GeRuS (Pmn21) (at 300 K) was studied in r²SCAN, where its cutoff frequency for 50% of the phonon heat transport in 100 nm grains equals 113 cm⁻¹ and its cutoff frequency for 90% of the phonon heat transport in 100 nm grains equals 200 cm⁻¹.

YCuTe2 (P3m1, #156) (at 300 K) was studied in r2SCAN+rVV10, where its cutoff frequency for 50% of the phonon heat transport in 100 nm grains equals 47 cm⁻¹ and its cutoff frequency for 90% of the phonon heat transport in 100 nm grains equals 93 cm⁻¹.

Mn2HfSe6 (C2/m, #12) (at 300 K) was studied in r2SCAN+rVV10, where its cutoff frequency for 50% of the phonon heat transport in 100 nm grains equals 53 cm⁻¹ and its cutoff frequency for 90% of the phonon heat transport in 100 nm grains equals 117 cm⁻¹.

YMoN3 (Pmc2_1, #26) (at 300 K) was studied in r²SCAN, where its cutoff frequency for 50% of the phonon heat transport in 100 nm grains equals 100 cm⁻¹ and its cutoff frequency for 90% of the phonon heat transport in 100 nm grains equals 326 cm⁻¹.

Within r2SCAN+U, CuCoFeF6 (P4_2nm, #102) (at 300 K) is found to have a cutoff frequency for 50% of the phonon heat transport in 100 nm grains of 85 cm⁻¹ and a cutoff frequency for 90% of the phonon heat transport in 100 nm grains of 213 cm⁻¹.

La3UO6Cl3 (P6_3/m, #176) (at 600 K) was studied in r²SCAN, where its cutoff frequency for 50% of the phonon heat transport in 100 nm grains equals 56 cm⁻¹ and its cutoff frequency for 90% of the phonon heat transport in 100 nm grains equals 424 cm⁻¹.

HoHO (F-43m) (at 600 K) was studied in r²SCAN, where its cutoff frequency for 50% of the phonon heat transport in 100 nm grains equals 112 cm⁻¹ and its cutoff frequency for 90% of the phonon heat transport in 100 nm grains equals 186 cm⁻¹.

Within r²SCAN, YAg2ScO4 (P-3m1, #164) (at 600 K) is found to have a cutoff frequency for 50% of the phonon heat transport in 100 nm grains of 110 cm⁻¹ and a cutoff frequency for 90% of the phonon heat transport in 100 nm grains of 269 cm⁻¹.

MoSBr (F-43m, #216) (at 600 K) was studied in r²SCAN, where its cutoff frequency for 50% of the phonon heat transport in 100 nm grains equals 58 cm⁻¹ and its cutoff frequency for 90% of the phonon heat transport in 100 nm grains equals 98 cm⁻¹.

Within r²SCAN, BiScO3 (R-3) (at 300 K) is found to have a cutoff frequency for 50% of the phonon heat transport in 100 nm grains of 63 cm⁻¹ and a cutoff frequency for 90% of the phonon heat transport in 100 nm grains of 325 cm⁻¹.

YBO3 (P-1, #2) (at 300 K) was studied in r²SCAN, where its cutoff frequency for 50% of the phonon heat transport in 100 nm grains equals 83 cm⁻¹ and its cutoff frequency for 90% of the phonon heat transport in 100 nm grains equals 229 cm⁻¹.

Within r²SCAN, YSc3S6 (P2_1/m, #11) (at 600 K) is found to have a cutoff frequency for 50% of the phonon heat transport in 100 nm grains of 82 cm⁻¹ and a cutoff frequency for 90% of the phonon heat transport in 100 nm grains of 223 cm⁻¹.